Simulation summary

## beta-Ga₂O₃ (C2/m), gallium-site tungsten, octahedral Ga site, charge state +2, 1 unpaired electron, no phonon–free-carrier scattering, 1×10²⁰ cm⁻³, direction-averaged
HSE06 (partly with r2SCAN force constants) + T-matrix and Boltzmann transport results
remark: the same calculation in r2SCAN missed its lab check on dopants that give free carriers; the defect's scattering is probably a little low; leaves out scattering by the defect's spin or reorientation
lattice thermal conductivity at 300 K with a boundary scattering length of 20 nm: 4.85 W/mK
lattice thermal conductivity at 300 K with a boundary scattering length of 100 nm: 7.24 W/mK
lattice thermal conductivity at 300 K with a boundary scattering length of 1000 nm: 10.6 W/mK